Compound; Case; Method; Remark; Result
Se dopant on the interfacial As site of the TiN(001)/In0.5Ga0.5As(001) contact; 1.44×10¹⁴ cm⁻²; r2SCAN; "the Fermi level reaches a band edge; an idealized interface; this method failed its lab check on Si and Ge"; Δφ_Bn, doped minus clean interface 0.19 eV
R-3m Bi4Se3 (0001)/R3m GeTe (11-20) interface; -; r2SCAN+rVV10; this method failed a lab check: work of separation; interface separation energy 0.39 J m-2
a-Lu0.6B0.4O1.5–GaN interface; -; r2SCAN; a learned potential made the glass; "insulator density 6.995 g/cm³; insulator ε_∞ 3.133"
P-31m Ta2N (10-10)/Pmc21 AlGaN2 (100) [wurtzite (11-20)] interface; -; r2SCAN+rVV10; this method failed a lab check: work of separation; interface separation energy 3.75 J m-2
I4/mmm Pa (110)/Fddd SrN6 (001) interface; -; r2SCAN+rVV10; -; "d_min (film–substrate) 2.10 angstrom; interfacial dipole 0.16 eV"
amorphous Al0.7Zr0.3O1N0.43 on GaN; -; r2SCAN; a learned potential made the glass; "insulator density 3.844 g/cm³; insulator ε_∞ 3.913"
crystalline Nb3WC4/a-ZrO2, with 7 O/nm² at the interface; -; r2SCAN; a learned potential made the glass; work function Φ of the detached electrode 5.542 eV
P-4m2 AlGaAs2 (112) [zincblende (110)]/R-3m CdCN2 (11-20) interface; -; r2SCAN+rVV10; -; "interface separation energy 1.20 J m-2; d_min (film–substrate) 1.91 angstrom; interfacial dipole 1.29 eV"
largely disordered LuRe/a-ZrO2, with 7 O/nm² at the interface; -; r2SCAN; a learned potential made the glass; work function Φ of the detached electrode 3.410 eV
P6322 Ni3N (10-11)/Pnma PtSi (011) interface; -; r2SCAN+rVV10; -; "interface separation energy 3.95 J m-2; d_min (film–substrate) 2.20 angstrom; contact potential difference (CPD) -0.59 eV"
interstitial potassium impurity at the interface between SiO2 and 4H-SiC(0001); 1.74×10¹⁴ cm⁻²; HSE06; "energies inside the insulator are largely the cost of charging the slab; a lone dopant may differ; an idealized interface; this method failed its lab check"; "interstitial impurity energy in bulk 4H-SiC relative to the main interface site 11.66 eV; interfacial interstitial energy relative to the main interface site 0.00 eV"
Ag (110)/monolayer ZrS3 contact; -; r2SCAN+rVV10 with HSE06 band edges; this method failed a lab check: a barrier's change between two contacts, against spectra; "n-type Schottky barrier height 0.017 eV; p-type Schottky barrier height 2.007 eV"